## V2WRu9 [R3m, rhombohedral]
r²SCAN results
formation enthalpy: -0.09 eV atom⁻¹

## LiNiFeF6 [C2/m, monoclinic]
PBE results
theoretical lowest direct bandgap: 0.62 eV

## Rb7Pd6PtF21 [R-3]
r²SCAN results
mean atomic volume: 16.0 Å³/atom

## BaCu2S2 [I4/mmm]
HSE06 results
theoretical energy gap: 1.49 eV
observed: BaCu2S2 (phase not stated): band gap = 2.3 eV

## TiTcO4 [P2_1/c, monoclinic]
a test of r2SCAN+U's magnetic order (no splitting calculated) results
HSE06 mean altermagnetic band splitting: 0.000 eV

## CsTlO2 [R-3m, rhombohedral]
r²SCAN results
remark: the crystal is unstable
O2 release energy: 1.76 eV per molecule

## KCrH3 [Pm-3m, cubic]
r²SCAN results
largest local moment: 2.99 μ_B
μ_0M_s: 0.79 T
absolute value of the spin polarization at EF: 100 %
energy advantage of parallel spin alignment over the best alternative arrangement: 124 meV per magnetic atom

## calcium ferrite-type NaV2O4
r2SCANh results
total magnetic moment per atom: 0.43 μB per atom

## tavorite iron fluorosulfate [C2/c, monoclinic]
a test of r2SCAN's magnetic order (no splitting calculated) results
HSE06 mean altermagnetic band splitting: 0.000 eV

## TlCl2 [I4_1/a, tetragonal]
r2SCAN+rVV10 results
D_calc: 4.99 g/cm^3
decomposition energy ΔEd (compound minus competing phases): 10 meV atom⁻¹
cohesive energy (E_coh): 2.70 eV atom⁻¹
observed: density = 4.64 g/cm³ (scheelite type)

## AgCuSiS3 [Cc]
r2SCANh results
total magnetic moment per atom: 0.00 μB per atom

## HgMoTe [P63/mmc]
r2SCAN+rVV10 results
mean atomic volume: 26.6 Å³/atom